DFT results

At the optB86b-vdW level, ZrBr<sub>3</sub> (C2/m, #12) shows a crystallographic density D<sub>x</sub> of 4.61 g/cm³ and an energy relative to the most stable decomposition products of 26 meV atom⁻¹. When ZrBr3 (phase not stated) is measured, the density is 4.52 g/cm³.

At the r2SCAN level, LuAu (Cmcm, #63) shows a heat of formation of -0.93 eV/atom.

At the r²SCAN+D4 level, HgI<sub>2</sub> (Pmn2<sub>1</sub>, #31) shows a theoretical minimum direct energy gap of 2.11 eV. Measurements on HgI2 (red tetragonal, P42/nmc) find a band gap of 2.1 eV (300 K).

According to r²SCAN+U+rVV10, Fe(OH)<sub>3</sub> (Cc, #9) has an isochoric temperature derivative of pressure at room temperature from r2SCAN with a Hubbard U correction of 3.32 MPa/K.

At the r²SCAN0 level, CsKCa<sub>2</sub>F<sub>6</sub> (P4/mmm, #123) shows a theoretical minimum direct energy gap of 10.21 eV, a crystallographic density D<sub>x</sub> of 3.44 g/cm³ and an energy relative to the most stable decomposition products of 17 meV atom⁻¹.

At the r²SCAN+rVV10 level, LiCdVF<sub>6</sub> (P-31c, #163) (remark: the magnetic order is undecided) shows a maximum local moment m<sub>max</sub> of 1.53 Bohr magnetons, a saturation magnetic polarisation J<sub>s</sub> of 0.22 T and a magnetic energy difference ΔE = E<sub>other</sub> − E<sub>FM</sub> (lowest-energy other order) of 0.0 meV per magnetic atom.

At the r2SCAN level, Lu3Mg2CrS8 (R-3m) shows a crystallographic density D<sub>x</sub> of 4.69 g/cm³, an energy relative to the most stable decomposition products of 38 meV atom⁻¹ and a cohesive energy of 5.00 eV/atom.

At the PBE level, La<sub>2</sub>CrO<sub>6</sub> (C2/c, #15) shows a heat of formation of -2.83 eV/atom.